## zinc-blende InAs (F-43m), neutral As interstitial, 32-atom cell
GGA-PBE results
total magnetic moment per cell: 0.923 Bohr magnetons
maximum spin magnetic moment on a single atom: 0.145 Bohr magnetons

## ordered Zr0.5Ti0.5Si2 (010) surface (#38), film thickness 9.0 Å
GGA-PBEsol results
mean nearest-neighbour distance: 2.500 Å
slab thickness d between the centres of the outermost atoms: 7.585 Å
minimum distance between any two atoms: 2.370 Å

## CrB-type CaSi (Cmcm), (001) surface, 7.7 Å film
revPBE+D3(BJ) results
work function Φ: 3.48 eV

## B6N3AsP2 (P31m)
DFT-LDA results
E_f: -0.28 eV/atom

## MnPSe3 (C2/m), sheet, 2 layers
DFT-LDA results
magnetic moment: 0.93 μB/atom

## PtNiGeSi (010) surface (#11), film thickness 5.4 Å
GGA-PBEsol results
remark: doubtful: it includes the strain energy of another functional's geometry
surface energy: 1.68 J m-2

## CuZnAl4 (#97)
PET-OMAD-S (machine-learned potential) results
E_f: -0.06 eV/atom

## tetragonal zircon BiVO4 (110) surface (#141), film thickness 10.5 Å
GGA-PBEsol results
EA: 5.21 eV

## CaBi2 (001) surface (#63), film thickness 4.5 Å
optB88-vdW results
DOS near E_F (about ±0.2 eV): 0.847 states/eV per atom

## ordered Mg0.6Zn0.4O (110) surface (#139), film thickness 4.2 Å
GGA-PBE results
calculated direct gap E_g,dir: 2.524 eV

## Cu2TeSe (P-6m2), (11-20) surface, 6.1 Å film
GGA-PBE results
work function Φ: 5.18 eV

## Ga2B2N2SbAs (Pm)
r2SCAN meta-GGA results
average distance between As and its 3 nearest neighbours: 2.113 Å
average distance between Sb and its 3 nearest neighbours: 2.228 Å

## Janus SnSSe, isolated sheet, 5-layer slab
DFT-LDA results
remark: doubtful
EA: 5.32 eV

## In3GaAl2Sb6 (#156), neutral indium on the antimony site (In_Sb) (next to 4 Al), relative to the pure elements, supercell of 36 atoms
r2SCAN meta-GGA results
remark: doubtful
E_f: 2.04 eV

## SiWN2 (11-20) surface (#156), film thickness 8.7 Å
MACE-MPA-0 (machine-learned potential) results
surface energy: 1.76 J m-2

## α-LiSiNO, lithium-site cadmium (Cd_Li), 1 out of 8
GGA-PBE results
remark: doubtful
total magnetic moment per cell: 0.926 Bohr magnetons